Calculated properties

[HSE] AlB2-type MnB2 (P6/mmm): DOS near EF (about ±0.4 eV) = 0.086 states/eV per atom, maximum local spin moment = 3.616 μ_B [measured: ordered moment 2.6 μB (for Mn, 77 K)]
[v2-sregTM] La3GeSe2 (#12): DOS near EF (about ±0.4 eV) = 0.365 states/eV per atom
[r2SCAN+D3(BJ)-ATM] Pt5TiP (#123), Va_Ti× center, calculated in a cell of 28 atoms (remark: doubtful): DOS near EF (about ±0.4 eV) = 0.311 states/eV per atom
[HSE06+D3(BJ)] SnTi2TaSe8 (#156), Bi_Ti center (site 2 of 2), Bi doping level: 16.7%: DOS near EF (about ±0.4 eV) = 0.207 states/eV per atom
[vdW-DF3-opt1] Hf2CN (R3m): DOS near EF (about ±0.4 eV) = 0.335 states/eV per atom
[WC] Pd2Ge (#157), As_Pd center (11-fold site), 1 out of 18: DOS near EF (about ±0.4 eV) = 0.245 states/eV per atom
[TASK] 1T-SiTe2 (#164), As_Te center, 1 out of 36 (remark: doubtful): DOS near EF (about ±0.4 eV) = 0.264 states/eV per atom
[r²SCAN] SnAgPd2 (#123), Au_Pd center (next to 8 Pd and 4 Sn), 1 out of 16: DOS near EF (about ±0.4 eV) = 0.476 states/eV per atom
[r²SCAN] Ni3N (P6322), neutral N interstitial, 24-atom cell: DOS near EF (about ±0.4 eV) = 0.549 states/eV per atom
[optB86b-vdW] Ti3Mo2Si3 (Amm2), Sn substituting for Si (site 4 of 4), 16.7% Sn: DOS near EF (about ±0.4 eV) = 0.747 states/eV per atom
[PBEsol+D3(BJ)] MgGa5O8 (F-43m), N substituting for O (next to 4 Ga), 12.5% N: DOS near EF (about ±0.4 eV) = 0.000 states/eV per atom
[HSE] Y3AlN (Pm-3m): DOS near EF (about ±0.4 eV) = 0.343 states/eV per atom
[r2SCAN+SOC] Sn4Sb2TeSe (#42): DOS near EF (about ±0.4 eV) = 0.412 states/eV per atom
[HSE12s+SOC] Al7La3Mg2 (#166), Va_Mg× center, calculated in a cell of 48 atoms: DOS near EF (about ±0.4 eV) = 0.329 states/eV per atom
[optPBE-vdW] Ru7Mo3W3 (#160), Va_Mo× center (next to 2 Mo and 6 Ru), calculated in a cell of 52 atoms: DOS near EF (about ±0.4 eV) = 1.029 states/eV per atom
[vdW-DF-cx] IrWNb6 (#38), vanadium substitutional on Nb (site 1 of 4), 1 out of 24: DOS near EF (about ±0.4 eV) = 0.732 states/eV per atom